Computed values

rVV10 gives Zr3PTe14 (space group P1) (large pair separation) (remark: doubtful: the cells may differ in a second way, such as a distortion that only some of them made, so their differences needn't come from the stated change) a defect–defect interaction energy (negative if attractive) of -0.093 eV.
DFT (LDA) predicts that Zr2Rh25 (space group R-3m) (large pair separation) (remark: doubtful: it includes the strain energy of another functional's geometry) has a defect–defect interaction energy (negative if attractive) of 0.096 eV.
hybrid DFT (HSE06) gives Pd2Au16In9 (space group Cm) (middle pair) (remark: doubtful: it includes the strain energy of another functional's geometry) a defect–defect interaction energy (negative if attractive) of -0.071 eV.
MACE-MPA-0 (machine-learned potential) predicts that In7NiSe8 (space group P3m1) (near pair) (remark: doubtful: it includes the strain energy of another functional's geometry) has a defect–defect interaction energy (negative if attractive) of 0.145 eV.
PET-OMAD-S (machine-learned potential) predicts that Ca2Mg25Sc18Ru9 (space group Cm) (close pair) has a defect–defect interaction energy (negative if attractive) of 0.303 eV.
HSE06+D3(BJ) predicts that Cd2Sn4Zn2O7N (space group P1) (large pair separation) (remark: doubtful: it includes the strain energy of another functional's geometry) has a defect–defect interaction energy (negative if attractive) of -0.027 eV.
CHGNet 0.3.0 (machine-learned potential) gives Sr8Cu7Pd (space group P-6m2) (far pair) a defect–defect interaction energy (negative if attractive) of 0.026 eV.
PBE0+SOC predicts that Mg7CdGe4O16 (space group Cmm2) (close pair) (remark: doubtful: it includes the strain energy of another functional's geometry) has a defect–defect interaction energy (negative if attractive) of -0.082 eV.
PET-OMAD-S (machine-learned potential) gives Sc8GaB18 (space group C2/c) (middle pair) a defect–defect interaction energy (negative if attractive) of 0.069 eV.
hybrid DFT (HSE06) predicts that Zn13Fe2S6Se9 (space group P1) (close pair) (remark: doubtful: the reference from which the result counts may be unsound) has a defect–defect interaction energy (negative if attractive) of -0.010 eV.
DFT-PBEsol gives ReSi5N8 (space group P1) (near pair) (remark: doubtful: the reference from which the result counts may be unsound) a defect–defect interaction energy (negative if attractive) of -1.840 eV.
MACE-MPA-0 (machine-learned potential) gives YMgZn11 (space group P1) (large pair separation) a defect–defect interaction energy (negative if attractive) of -0.024 eV.
DFT (r2SCAN) gives K5SrNa2Ag4As4 (space group P1) (middle pair) (remark: doubtful: the reference from which the result counts may be unsound) a defect–defect interaction energy (negative if attractive) of -0.051 eV.
PET-OMat-S (machine-learned potential) gives Nb8MoRh7 (space group I4mm) (middle pair) (remark: doubtful: this method may have relaxed the cell to another structure than the given one) a defect–defect interaction energy (negative if attractive) of -0.281 eV.
DFT (LDA) gives Ti15Te10Br2 (space group P-1) (far pair) (remark: doubtful: it includes the strain energy of another functional's geometry) a defect–defect interaction energy (negative if attractive) of -0.039 eV.
SCAN+rVV10 predicts that NaZn7O8 (space group P-4m2) (large pair separation) (remark: doubtful: it includes the strain energy of another functional's geometry) has a defect–defect interaction energy (negative if attractive) of 0.230 eV.
HSEsol gives Pd4Al7Co (space group Amm2) (middle pair) (remark: doubtful: it includes the strain energy of another functional's geometry) a defect–defect interaction energy (negative if attractive) of -0.066 eV.
PET-OMat-S (machine-learned potential) gives K4Y2Sb2Se7I (space group P1) (middle pair) a defect–defect interaction energy (negative if attractive) of 0.765 eV.
hybrid DFT (HSE06) gives Rh3Al2Pt22 (space group Fmm2) (middle pair) (remark: doubtful: it includes the strain energy of another functional's geometry) a defect–defect interaction energy (negative if attractive) of -0.018 eV.
GFN1-xTB (tight binding) gives Ti5MoSe8 (space group Pm) (middle pair) (remark: doubtful: it includes the strain energy of another functional's geometry) a defect–defect interaction energy (negative if attractive) of 0.236 eV.
BEEF-vdW predicts that AlPt13Pd2 (space group Amm2) (near pair) (remark: doubtful: it includes the strain energy of another functional's geometry) has a defect–defect interaction energy (negative if attractive) of 0.122 eV.
MS-PBEl gives Ti6RuSi11 (space group P1) (near pair) (remark: doubtful: it includes the strain energy of another functional's geometry) a defect–defect interaction energy (negative if attractive) of -0.325 eV.
vdW-DF2 predicts that Au6Ag15Zn10Ni2 (space group P1) (far pair) (remark: doubtful: it includes the strain energy of another functional's geometry) has a defect–defect interaction energy (negative if attractive) of 0.096 eV.
MACE-MPA-0 (machine-learned potential) gives Ga2Al4P5Se (space group Cm) (large pair separation) a defect–defect interaction energy (negative if attractive) of 0.158 eV.
SG4 gives Hf15B3C2N10 (space group C2/m) (close pair) (remark: doubtful: it includes the strain energy of another functional's geometry) a defect–defect interaction energy (negative if attractive) of 0.062 eV.
PET-OMat-S (machine-learned potential) predicts that Pt4In7Fe (space group Immm) (near pair) has a defect–defect interaction energy (negative if attractive) of -0.005 eV.
DFT (r2SCAN) gives Ga5SnP2As2Sb2 (space group P1) (close pair) (remark: doubtful) a defect–defect interaction energy (negative if attractive) of -0.203 eV.
DFT-PBEsol predicts that ScTa5Nb10C8 (space group Cm) (far pair) (remark: doubtful) has a defect–defect interaction energy (negative if attractive) of 0.024 eV.
DFT (r2SCAN) gives Ag4Zn2Sn2S2Te5I (space group P1) (middle pair) (remark: doubtful) a defect–defect interaction energy (negative if attractive) of -0.319 eV.
vdW-DF2 predicts that In2Al5GeSb6 (space group P1) (middle pair) (remark: doubtful: it includes the strain energy of another functional's geometry) has a defect–defect interaction energy (negative if attractive) of 0.165 eV.
hybrid DFT (HSE06) gives Pt4Ag2Se7S (space group C2) (large pair separation) (remark: doubtful: it includes the strain energy of another functional's geometry) a defect–defect interaction energy (negative if attractive) of 0.044 eV.
optB88-vdW predicts that CoRh7Al8 (space group Fd-3m) (large pair separation) (remark: doubtful: it includes the strain energy of another functional's geometry) has a defect–defect interaction energy (negative if attractive) of 0.037 eV.